Simulation summary

Crystal & Method & Remark & Mass density of the insulator [g/cm³] & Relative permittivity of the insulating film at optical frequencies \\
\hline
Zr0.6Zn0.4O1.6/GaN stack & DFT-r2SCAN & a learned potential made the glass & 5.439 & 4.397 \\
amorphous Si0.9Zr0.1O1.22N0.52 on 4H-SiC & DFT-r2SCAN & a learned potential made the glass & 2.678 & 2.774 \\
Hf0.8Ta0.2O1.28N0.55/4H-SiC stack & DFT-r2SCAN & a learned potential made the glass & 9.264 & 5.104 \\
Ge0.8Sc0.2O1.9/GaN stack & DFT-r2SCAN & a learned potential made the glass & 3.563 & 2.788 \\
Zr0.9Sc0.1O1.95/InAs stack & DFT-r2SCAN & a learned potential made the glass; this method failed its lab check & 5.049 & 4.449 \\
Lu0.7Si0.3O1.65/GaN stack & DFT-r2SCAN & a learned potential made the glass & 7.201 & 3.179 \\
Dy0.7Y0.3O1.5/3C-SiC stack & DFT-r2SCAN & a learned potential made the glass; this method failed its lab check & 7.115 & 3.775 \\
BO1.29N0.14/monolayer MoSe2 stack & DFT-r2SCAN & a learned potential made the glass; this method failed its lab check & 1.561 & 2.032 \\